crystal & space group & case & functional & result \\
\hline
NiGeTeO₆ & P3̄1c, no. 163 & - & r²SCAN+U & square root of the per-axis mean-square displacement (MSD) of Ni at 298 K 0.069 Å; square root of the per-axis mean-square displacement (MSD) of Ge at 298 K 0.058 Å; square root of the per-axis mean-square displacement (MSD) of Te at 298 K 0.053 Å; square root of the per-axis mean-square displacement (MSD) of O at 298 K 0.069 Å \\
antiperovskite SnSr₃O & Pm3̄m, no. 221 & T = 300 K & r²SCAN+rVV10 & phonon thermal conductivity 3.8 W/m·K; lattice thermal conductivity κl in the absence of isotopic disorder 3.8 W/m·K; lattice thermal conductivity at a grain size of 100 nm 3.0 W/m·K; thermal diffusivity α (lattice only) 2.6 mm²/s; isochoric volumetric heat capacity 1.46 MJ/(m³ K); heat-capacity-weighted relative anharmonic linewidth (% of phonon frequency) 2.4 \\